Compound & Symmetry & Theory & Remark & Result \\
\hline
monoclinic GeO$_3$Ti$_2$ & C2/m & r2SCAN+U & - & largest atomic moment 0.63 μB; magnetisation 0.00 T; size of the spin polarisation at Fermi level 49 %; lead of parallel spins over the best other order -68 meV per magnetic atom \\
tetragonal Cu$_3$O$_4$ & I4$_1$/a & DFT-r2SCAN & - & largest atomic moment 0.45 μB; magnetisation 0.00 T; lead of parallel spins over the best other order -18 meV per magnetic atom \\
tetragonal AuNiTe & P4/nmm & r2SCAN+rVV10 & - & largest atomic moment 0.49 μB; magnetisation 0.10 T; size of the spin polarisation at Fermi level 14 %; lead of parallel spins over the best other order 8 meV per magnetic atom \\
cubic AlGe$_4$Mn$_3$Ni$_{24}$ & Pm$\bar{3}$m & DFT-r2SCAN & - & largest atomic moment 3.57 μB; magnetisation 0.67 T; size of the spin polarisation at Fermi level 36 %; lead of parallel spins over the best other order 153.4 meV per magnetic atom \\
monoclinic O$_2$ScSr & C2/m & DFT-r2SCAN & - & largest atomic moment 0.09 μB; magnetisation 0.00 T; size of the spin polarisation at Fermi level 34 % \\
orthorhombic Co$_2$Fe & Immm & revTPSS & - & largest atomic moment 2.56 μB; magnetisation 2.13 T; size of the spin polarisation at Fermi level 64 %; lead of parallel spins over the best other order 94 meV per magnetic atom \\
tetragonal FePb$_2$Sb & P4/nmm & r2SCAN+rVV10 & the magnetic order is undecided & largest atomic moment 2.94 μB; magnetisation 0.31 T; size of the spin polarisation at Fermi level 18 %; lead of parallel spins over the best other order 0.0 meV per magnetic atom \\
SrNi2N2 & I41/amd & DFT-r2SCAN & - & largest atomic moment 1.09 μB; magnetisation 0.00 T; lead of parallel spins over the best other order -14 meV per magnetic atom \\